Computed values

| Formula | System | Functional | Remark | ¹⁷O quadrupole coupling C_Q (eQV_zz/h) [MHz] | Electric field gradient asymmetry parameter |
|---|---|---|---|---|---|
| a-In-Zn-O (cation ratio In:Zn = 1:5) | O atom (bonded to 1 In and 3 Zn; 2.20 Å from the defect) at interstitial H (charge +1; as a hydroxyl; nearest metals In at 2.5 Å, Zn at 2.5 Å, Zn at 2.6 Å, Zn at 2.8 Å and Zn at 2.8 Å) | r2SCAN | such values missed their lab check; a learned potential made the glass; includes a lasting rearrangement of the glass | -3.31 | 0.36 |